Simulation summary

| Formula | System | Theory | Remark | lg(k/s⁻¹), adsorbed state → TS, at 400 °C | lg(k/s⁻¹), adsorbed state → TS, at 550 °C | lg(k/s⁻¹), adsorbed state → TS, at 700 °C |
|---|---|---|---|---|---|---|
| unpassivated clean InN(10-10) surface | reaction GaCl3(g) → GaCl2* + Cl* (dissociative adsorption; GaCl2 goes to the In atom and Cl to the N atom) at two top atoms that face each other across a trough (bare In and bare N), 1.61 nm² cell | transition-state theory on r2SCAN+rVV10 | this method missed its lab check on barriers; a carrier lies partly on the slab's underside | -5.0 | -1.6 | 0.7 |